Calculated properties

EAM (force field) predicts that rhombohedral Co9MoTa2 in R3m, no. 160 has a wavenumber of the lowest-lying optical phonon at the Brillouin zone centre (negative if imaginary) of 81.48 cm⁻¹.

PBEsol predicts that YNi4B in P6/mmm has a V/N of 12.0 Å^3/atom.

PBEsol predicts that tetragonal AgIn2Sn2 in I4mm, no. 107 (remark: without LO-TO splitting) has a top zone-centre optical mode of 112 cm⁻¹.

PBE gives tetragonal ISe8Ta2 in I422, no. 97 (+1.6% biaxial strain in the (001) plane) a V/N of 29.0 Å^3/atom.

PBE gives cubic InKPd in F-43m, no. 216 (at 4.5 GPa) a unit-cell parameter a of 6.763 angstrom, a mass density of 5.591 g/cc, an avg. NN distance rNN of 2.928 angstrom, a min. In–1NN distance of 2.928 angstrom, a maximum first-shell bond length around indium of 2.928 angstrom and a volume strain εV of -11.03 %.

PBEsol gives trigonal C2Si2SnTi in P3m1, no. 156 a V/N of 14.6 Å^3/atom.

PET-OMAD-S (machine-learned potential) predicts that CuPS2 in Amm2 has a ΔEf of 0.09 eV atom⁻¹.

LDA gives MnP-type nickel germanide (+6.75% shear strain between [010] and [001]) an avg. NN distance rNN of 2.304 angstrom, a min. Ni–1NN distance of 2.304 angstrom and a maximum first-shell bond length around nickel of 2.894 angstrom.